Calculated properties

- CH₂-bridged dimer H₃C–Si(NH)–CH₂–Si–OCH₃ subjected to +1.5% strain: Quantum ESPRESSO (PBE, equivalent core) O 1s shift 0.15 eV, Si 2p shift of the left atom 0.71 eV